Simulation summary

1. Sc₂B₂O (R3̄m), spin-orbit: if heavy: phonons alone in r²SCAN, at 300 K electron-phonon resistivity ρe-ph at T = 300 K 16.64 μΩ-cm, electronic mean free path ℓ at T = 300 K from r²SCAN, with any spin–orbit coupling correction included 10.3 nm
2. Sc3TiB8 (P6/mmm), spin-orbit: if heavy: phonons alone in r²SCAN, at 300 K electron-phonon resistivity ρe-ph at T = 300 K 10.90 μΩ-cm, electronic mean free path ℓ at T = 300 K from r²SCAN, with any spin–orbit coupling correction included 14.3 nm
3. ScTi3N4 (Pm-3m), spin-orbit: if heavy: phonons alone in r²SCAN, at 300 K electron-phonon resistivity ρe-ph at T = 300 K 18.78 μΩ-cm, electronic mean free path ℓ at T = 300 K from r²SCAN, with any spin–orbit coupling correction included 4.2 nm
4. FeNi₂ (Pnma): phonons alone in PBEsol, with the spins held in order, at 300 K electron-phonon resistivity ρe-ph at T = 300 K 2.35 μΩ-cm, electron MFP for e-ph scattering ℓe-ph(300 K) 65.2 nm
5. Fe3Co4Ni8Ga (I4/mmm): phonons alone in PBEsol, with the spins held in order, at 300 K electron-phonon resistivity ρe-ph at T = 300 K 3.72 μΩ-cm, electron MFP for e-ph scattering ℓe-ph(300 K) 43.0 nm
6. Sc₂ZrAs₂Se (Immm), spin-orbit: if heavy: phonons alone in r²SCAN, at 300 K electron-phonon resistivity ρe-ph at T = 300 K 27.24 μΩ-cm, electronic mean free path ℓ at T = 300 K from r²SCAN, with any spin–orbit coupling correction included 5.5 nm
7. Co₂Ni₅Pd (P4/mmm): phonons alone in PBEsol, with the spins held in order, at 300 K electron-phonon resistivity ρe-ph at T = 300 K 2.31 μΩ-cm, electron MFP for e-ph scattering ℓe-ph(300 K) 63.4 nm
8. AlIr2O6 (P42/mnm), spin-orbit: if heavy: the Boltzmann equation for a metal (on r²SCAN's electron-phonon coupling, with PBEsol's spin-orbit correction) electron-phonon resistivity ρe-ph at T = 300 K 48.73 μΩ-cm, ρph(300 K) along the best-conducting direction (r2SCAN, SOC-corrected where applicable) 39.65 μΩ-cm, resistivity anisotropy ρ_max/ρ_min (r2SCAN, with any spin-orbit correction) 2.27, electronic mean free path ℓ at T = 300 K from r²SCAN, with any spin–orbit coupling correction included 6.6 nm, τ_Drude (300 K, r2SCAN, SOC-corrected where applicable) 31.4 fs, line resistivity at 8 nm linewidth and 300 K (square cross-section, r2SCAN with any spin-orbit coupling correction) 61.1 μΩ-cm
9. Co₈Pt (P3̄1m): phonons alone in PBEsol, with the spins held in order, at 300 K electron-phonon resistivity ρe-ph at T = 300 K 3.18 μΩ-cm, electron MFP for e-ph scattering ℓe-ph(300 K) 50.2 nm
10. SrCaNi2H6 (Fm-3m), spin-orbit: if heavy: phonons alone in r²SCAN, at 300 K electron-phonon resistivity ρe-ph at T = 300 K 4.54 μΩ-cm, electronic mean free path ℓ at T = 300 K from r²SCAN, with any spin–orbit coupling correction included 37.0 nm
11. Zr₂B₂C (R3̄m), spin-orbit: if heavy: phonons alone in r²SCAN, at 300 K electron-phonon resistivity ρe-ph at T = 300 K 7.76 μΩ-cm, electronic mean free path ℓ at T = 300 K from r²SCAN, with any spin–orbit coupling correction included 35.8 nm
12. Zr₃BeB₅ (P6̄m2), spin-orbit: if heavy: phonons alone in r²SCAN, at 300 K electron-phonon resistivity ρe-ph at T = 300 K 9.44 μΩ-cm, electronic mean free path ℓ at T = 300 K from r²SCAN, with any spin–orbit coupling correction included 15.7 nm